Simulation summary

| compound | system | theory | remark | core-level C 1s binding energy (from the vacuum level, calibrated to one measured line) [eV] |
|---|---|---|---|---|
| amorphous SiO2 with 2.1 OSiMe3 and 2.1 OH per nm² | surface C atom (bonded to 3 H and Si; 0.3 Å below the surface's top heavy atom; one of 9 alike) | HSE06 ΔSCF on r²SCAN+rVV10 geometries | its lab check passed, but had no case like this; one small patch, and a learned potential made the glass; the surface is metastable, as it has a lower form | 289.14 |